Computed values

At the HSE level, ordered Rb$_{1.5}$Na$_{0.5}$AuP in Pm, #6 shows a mean distance d$_{avg}$ of the 2 nearest atoms from the P site of 2.398 Å.
According to r²SCAN+rVV10, GePS in C2/m, #12 has a mean distance d$_{avg}$ of the 2 nearest atoms from the P site of 2.353 Å.